{"formula": "amorphous Ga-Zn oxide (Ga:Zn = 2:1)", "case": "Ga atom (bonded to 4 O; 2.46 Å from the defect) at an O vacancy holding two H (charge +2; as one H on metal and a hydroxyl; the missing O was bonded to 3 Ga; nearest metals Ga at 1.6 Å, Ga at 2.0 Å, Ga at 2.7 Å, Ga at 3.4 Å and Ga at 3.4 Å)", "xc": "r2SCAN", "remark": "such values missed their lab check; a learned potential made the glass; includes a lasting rearrangement of the glass", "⁷¹Ga quadrupole coupling C_Q (eQV_zz/h) [MHz]": 20.6, "quadrupole asymmetry parameter η": 0.88}
{"formula": "Ir(acac)(CO)2 adsorbed on Si-terminated IrSi(011) (axes b < a < c)", "case": "acac: acetylacetonate", "xc": "rev-vdW-DF2", "ΔE_ZPE,ads [eV]": -0.04, "net Bader charge of the adsorbate [e]": -1.32, "ΔΦ upon adsorption (1 adsorbate per 1.57 nm²) [eV]": -0.42, "highest harmonic vibrational frequency of the adsorbate [cm-1]": 3105}
{"formula": "Ge-substituted 4H-SiC (P63mc, 6.25% of Si atoms replaced, dopant density 3.0×10²¹ cm⁻³)", "case": "periodic array of neutral dopants, site beside 4 C (hexagonal), at the undoped r2SCAN lattice, site symmetry 3m, no spin-orbit coupling", "xc": "LAK on r2SCAN geometries", "remark": "not checked against measurements; another form is close in energy, and other methods may prefer it", "dopant-induced shift of the lowest CBM sublevel [eV]": -0.006, "spectral weight of the lowest level formed by splitting of the conduction band edge Ec [%]": 27, "change in energy on doping of the second-lowest level arising from the conduction band edge splitting [eV]": 0.060, "spectral weight of the second-lowest CBM-derived level [%]": 58, "change in energy on doping of the third-lowest component of the split conduction band edge [eV]": 0.234, "spectral weight of the third-lowest level into which the conduction band edge splits [%]": 13}
{"formula": "otherwise H-terminated Si(001)-(2×1)", "case": "reaction P(SiH3)3(g) → P(SiH3)2* + SiH3* (dissociative adsorption) at the two atoms of one dimer (bare Si and bare Si), 2.36 nm² cell", "xc": "transition-state theory on RPBE//r2SCAN+rVV10", "remark": "r2SCAN+rVV10 missed its lab check on barriers", "log10 of the rate in s⁻¹ per unoccupied site for gas-phase reactant at 1 Torr crossing the barrier at 1000 °C": 0.3, "log10 k (s⁻¹) for barrier crossing from the adsorbed state, 400 °C": 11.8}
{"formula": "amorphous WO3 with 4.1 OH per nm² (a model of tungsten's native oxide)", "case": "(dimethylamino)trimethylsilane adsorbed, 1.46 nm² cell", "xc": "r2SCAN+rVV10", "remark": "one patch of a glass that a learned potential made", "shortest N–W distance between the molecule and the surface (N in the molecule, W in the surface) [Å]": 2.44, "maximum adsorption-induced Si–N bond stretching in the molecule [%]": 6, "q_Bader of the adsorbed molecule [e]": 0.18}
{"formula": "O-precovered Ru(0001) (7.9 O per nm²) with adsorbed Ru(CO)4", "case": "1.02 nm² cell", "xc": "rev-vdW-DF2", "remark": "this method missed its lab check on clean surfaces; an adsorbed state may be short-lived; it may split as it lands", "shift in adsorption energy vs. the clean surface (positive if weaker) [eV]": 1.44}
{"formula": "solid Ru(C5Me5)2", "case": "molecular crystal, space group Cmce, 2 formula units per primitive cell, hypothetical packing copied from the Fe analogue", "xc": "r2SCAN-D4//rev-vdW-DF2", "remark": "the same calculation in rev-vdW-DF2 missed its lab check on differences between like compounds", "static energy of sublimation ΔE_sub, phonons and molecular vibrations excluded [kJ/mol]": 95.1, "enthalpy of sublimation at 298 K [kJ/mol]": 90.3, "D4 London dispersion contribution to the sublimation energy (no vibrations) [kJ/mol]": 69.8}
{"formula": "otherwise H-saturated 4H-SiC(0001)", "case": "reaction BH2* → BH* + H* (decomposition of an adsorbed fragment; the group's H moves to a surface Si atom that is two bonds from its site) at two neighbouring top atoms (Si-BH2 and bare Si), 0.98 nm² cell", "xc": "HSE06-D3(BJ)//r2SCAN+rVV10", "remark": "r2SCAN+rVV10 missed its lab check on barriers", "activation energy [eV]": 0.57, "barrier for the reverse reaction [eV]": 0.16}
{"formula": "the reaction RhCl(PF3)* → RhCl* + PF3* on Rh(111) precovered with 6.0 Cl per nm²", "case": "1.01 nm² cell", "xc": "RPBE//rev-vdW-DF2", "remark": "this method puts whole depositions too far uphill; the layer rearranges into a higher form than its reference, and a lower one may exist; an adsorbed state may be short-lived", "reaction energy with each species adsorbed separately [eV]": -0.59}
{"formula": "Cu(111) (clean surface)", "case": "reaction Hf(OtBu)4 → C16H35HfO4* + H* (by C-H scission; Hf(OtBu)4 = tetrakis(tert-butoxo)hafnium) at a full inhibitor layer of aniline (bound by aniline → C6H6N* + ½ H2; 5.4 per nm²), less one molecule per cell,, 1.48 nm² cell", "xc": "r2SCAN+rVV10", "partial charge of the reacting C atom at the transition state from Bader analysis [e]": -0.17, "partial charge of the reacting H atom at the transition state from Bader analysis [e]": -0.13}
{"formula": "reaction cyclo[CCCHCHCH]* → CCHCHCHC* on Sc/Si-terminated ScSi(010) (axes c < a < b)", "xc": "harmonic transition-state theory on r2SCAN+rVV10//rev-vdW-DF2", "remark": "the same calculation in rev-vdW-DF2 missed its lab check on barriers", "log10 of the forward rate coefficient in s⁻¹ at 200 °C": 1.9, "log10 of the forward rate coefficient in s⁻¹ at 300 °C": 3.8, "log10 of the forward rate coefficient in s⁻¹ at 400 °C": 5.2, "log10(k_rev/s⁻¹) at 300 °C": 8.8}
{"formula": "aqueous cleavage of the Si-O bond of Si(OH)3-OAl(OH)3⁻ (a cluster model of a silicate of Al) by HF with H3O⁺", "case": "3 further explicit waters, etchant at 1 mol/L, its parts already together, associative path", "xc": "B3LYP-D4/C-PCM", "remark": "this method missed its lab check; the metal has fewer neighbors than in many solids, so may react far more easily than its film; the metal may hold too few waters; forms with a further bridge, which can be much lower, were left out", "ΔG at 25 °C from the lower to the upper of the two points defining the ωB97M-V barrier [kJ/mol]": 66.2}
{"formula": "amorphous phase of InGaZnO4 (3 K/ps quench)", "case": "O atom (bonded to 1 In, 1 Ga and 1 Zn at 1.79 to 2.15 Å), defect-free, quenched sample 5", "xc": "r2SCAN", "remark": "such values missed their lab check; a learned potential made the glass", "¹⁷O C_Q [MHz]": 5.48, "quadrupole asymmetry parameter η": 0.07}
{"formula": "H-transfer step from adsorbed MoH2 to the Mo(110) surface, MoH2* → MoH* + H*", "xc": "r2SCAN+rVV10//rev-vdW-DF2", "remark": "the same calculation in rev-vdW-DF2 missed its lab check", "barrier height from the adsorbed reactant to the transition state [eV]": 0.21}
{"formula": "a single Cl adatom on monolayer WSe2", "xc": "transition-state theory on HSE06//r2SCAN+rVV10", "remark": "the same calculation in r2SCAN+rVV10 missed its lab check on barriers; the prefactor is assumed, and may be tenfold off", "hopping rate per path in the easiest direction at 25 °C [s⁻¹]": 8e+08, "hopping rate per path in the easiest direction at 100 °C [s⁻¹]": 6.1e+09, "hopping rate per path in the easiest direction at 250 °C [s⁻¹]": 6.6e+10, "hopping rate per path in the easiest direction at 400 °C [s⁻¹]": 2.7e+11}
{"formula": "the aqueous cleavage of the Si-N bond of SiF3-N(SiH3)2 (a cluster model of silicon nitride) by acid hydrolysis with H3O⁺", "case": "3 further explicit waters, etchant at 1 mol/L, associative path", "xc": "DLPNO-CCSD(T)/CBS//B3LYP-D4 plus ωB97M-V/SMD solvation", "remark": "this method missed its lab check; the change with temperature is unreliable; ωB97M-V's Si-N barriers are far below those from measured etch rates", "lg(k/s⁻¹) per bond from Eyring theory at 80 °C and c(etchant) = 1 mol/L": -1.6, "lg(k/s⁻¹) per bond from Eyring theory at 160 °C and c(etchant) = 1 mol/L": -1.1}
{"formula": "vacuum-separated HfO2 (110) slab containing 8 cation planes and constructed from the non-centrosymmetric orthorhombic structure (space group Pca2_1)", "case": "polar axis c, with 3 × (O replaced by NH) on each face per 36 Å² cell", "xc": "HSE06 on r2SCAN+rVV10 geometries", "remark": "this method missed its lab check; sensitive to the arrangement of H; the k-mesh can miss a band edge", "ionisation energy I from bulk Ev (mean of top and bottom faces) [eV]": 6.87}
{"formula": "VCl3 + O⁻ channel of DEA to gaseous VOCl3", "xc": "PBE0-D3(BJ)//ωB97X-D3(BJ)", "remark": "not checked against measurements", "reaction threshold energy from thermochemistry at 0 K [eV]": 3.85}
{"formula": "β-silicon nitride", "case": "P at the Si position, charge -2, spin 1/2, about C1 symmetry, nucleus: Si with 4 N at 1.72 to 1.75 Å, 2.59 Å from the atom with the most spin", "xc": "PBEsol on HSE06 geometries", "remark": "this charge is never the stable one", "Voronoi atomic spin population ρ [electrons]": 0.046}
{"formula": "gas-phase formation of Mo(C2H5)F5 and Al(C2H5)2F from MoF6 and Al(C2H5)3 via ligand exchange", "xc": "ωB97X-D3(BJ)", "r_Al–F (new bond in product 2) [Å]": 1.67, "Al–F Mayer bond order in the second product (new bond)": 1.06, "Al Hirshfeld charge (product 2) [e]": 0.63}
{"formula": "α-quartz silica", "case": "O–Sn complex (O_i–Sn_Si), charge +1, spin 1/2, about C1 symmetry, nucleus: Si with 4 O at 1.60 to 1.62 Å, 4.33 Å from the atom with the most spin", "xc": "HSE06", "remark": "the isotropic part lacks core polarization", "²⁹Si Fermi contact term [MHz]": 0.76, "anisotropic ²⁹Si hyperfine constant b (A∥ = a + 2b) [MHz]": -0.18}
{"formula": "intermediate in the aqueous cleavage of the Ge-O bond of GeH2(GeH3)-OH (a cluster model of germanium) by F⁻", "case": "3 further explicit waters, etchant at 1 mol/L, associative path; at this point: adduct", "xc": "ωB97M-V/SMD//B3LYP-D4", "Wiberg index of the scissile Ge–O bond to the leaving group": 0.54, "IAO charge on the central Ge atom [e]": 0.71, "intrinsic atomic orbital (IAO) charge of the departing oxygen [e]": -0.91, "Ge-F Wiberg bond order (new bond)": 0.25}
{"formula": "the reaction SiI2CH2CHCH2* → SiICH2CHCH2* + I* on Si-terminated NiSi2(111)", "xc": "RPBE//rev-vdW-DF2", "barrier height from the adsorbed reactant to the transition state [eV]": 0.60}
{"formula": "a-SiCN:H with 21 at.% H (modeled as Si46N32C26H28)", "case": "reaction Si-H + NH3 → Si-NH2 + H2 of one molecule with one Si-H bond, at one 1.47 Å bond picked as typical, with the attacked Si bonded to 1 H, 2 N and 1 C, and the leaving H to 1 Si, at the transition state", "xc": "r2SCAN+rVV10", "remark": "the glass is a bond-switching model; other bonds change too; the highest of 2 saddles", "Bader charge on the attacked Si atom [e]": 2.87, "Bader charge of the leaving hydrogen [e]": -0.68, "Bader effective charge of the N atom originating from the molecule [e]": -1.52, "q_Bader(transferred H) [e]": 0.47}
{"formula": "uncovered (110) surface of SnO2 in the rutile structure", "case": "reaction Sn* + SiF4(g) → [1 Si in Sn's place]* + SnF4(g) at a top Sn atom (originally bonded to 5 O), 1.29 nm² cell", "xc": "rev-vdW-DF2//r2SCAN+rVV10", "remark": "not checked against measurements; sensitive to the slab's thickness", "energy change of the conversion reaction [eV]": 2.59}
{"formula": "[MoO(NH3)(OH)3(H2O)] in water", "case": "distorted octahedral, doublet", "xc": "ωB97M-V/SMD//B3LYP-D4 with no outer waters", "Wiberg bond order of the Mo–NH3 bond": 0.35, "Wiberg index of the molybdenum–oxo bond": 1.82, "smallest Mo–O(hydroxide) Wiberg bond index (WBI)": 0.65, "max. WBI(Mo–OH)": 0.71, "Wiberg bond index between molybdenum and the aqua ligand": 0.14}
{"formula": "initially bare NiO(100) after substitution of 5.8 O per nm², each by 2 Cl", "case": "removal of one surface atom as NiCl2(g), 1.38 nm² cell", "xc": "HSE06//r2SCAN+rVV10", "remark": "not checked against measurements; a rebuilt layer, which a real surface needn't reach; an upper bound", "lowest removal energy found among the sites, with any ligands supplied by the surface [eV]": 1.70}
{"formula": "the second intermediate in the aqueous cleavage of the Si-N bond of Si(NH2)3-NHSi(OH)3 (a cluster model of silicon nitride) by acid hydrolysis with H3O⁺", "case": "3 further explicit waters, etchant at 1 mol/L, associative path; at this point: adduct", "xc": "B3LYP-D4/C-PCM", "Si–N distance to the leaving group [Å]": 1.754, "interatomic distance between Si and O in the new bond [Å]": 1.795, "bond angle between the newly attached and departing groups [deg]": 90}
{"formula": "SiO2 on the polar faces of GaN", "case": "Ga atom (bonded to 3 N at 1.87 to 1.89 Å; 0.0 Å from the defect's centre; 1.1 Å into the GaN from the interface at the Ga face (0001) of GaN) at a Ga dangling bond (backed by three N) (charge +1; 1.1 Å into the GaN from the interface at the Ga face (0001) of GaN) in a stack", "xc": "HSE06 ΔSCF", "remark": "atoms' shifts narrowly missed their lab check; one small model of the interface", "Ga 2p binding energy shift with respect to the same atom without the defect [eV]": 1.87}
{"formula": "pristine AlN (10-10) facet", "case": "F atom (in F3S; bonded to S; one of 3 alike) of reacted SF6 (split into F3S (on N) and 3 × F (on Al)), coverage 1.08 per nm²", "xc": "r2SCAN ΔSCF on r2SCAN+rVV10 geometries", "remark": "not checked against measurements; other products may be lower; less sure, as electrons probably drifted into a level that the hole pulls down", "F 1s core-electron binding energy shift (ΔCEBE) relative to F bound to S in an isolated SF6 molecule [eV]": -0.60, "final-state effect on the F 1s core-electron binding energy shift from F bonded to S in gaseous SF6 [eV]": -2.37}
{"formula": "model 3 of a 4H-SiC slab with SiO2-covered polar surfaces", "case": "C dangling bond (backed by three Si) with added F (charge 0; at the interface at the C face (000-1) of 4H-SiC; nearest its centre are C at 0.7 Å, F at 0.7 Å and Si at 2.2 Å) in a stack", "xc": "PBEsol on HSE06 geometries", "remark": "atoms' shifts narrowly missed their lab check; one small model of the interface", "defect-induced initial-state C 1s CLS of a single atom at 0.7 Å from the centre of the defect [eV]": 1.78, "defect-induced Si 2p XPS binding energy shift in the initial-state approximation, averaged over 3 atoms located 2.2 Å from the center of the defect [eV]": 0.01, "defect-induced initial-state O 1s CLS of a single atom at 3.0 Å from the centre of the defect [eV]": -0.06, "defect-induced C 1s XPS binding energy shift in the initial-state approximation, averaged over 3 atoms located 3.1 Å from the center of the defect [eV]": 0.03, "defect-induced C 1s XPS binding energy shift in the initial-state approximation, averaged over 2 atoms located 3.2 Å from the center of the defect [eV]": 0.03, "defect-induced initial-state O 1s CLS of a single atom at 3.2 Å from the centre of the defect [eV]": -0.13}
{"formula": "Si3Ge (P-4m2) with P on 12.5% of the Ge sites (1.5×10²¹ cm⁻³)", "case": "ordered alloy, periodic array of neutral dopants, at the undoped r2SCAN lattice, no spin-orbit coupling", "xc": "LAK on r2SCAN geometries", "remark": "not checked against measurements; the sampled k-points may miss some valleys", "Fermi energy measured from the bottom of the conduction band [eV]": 0.494}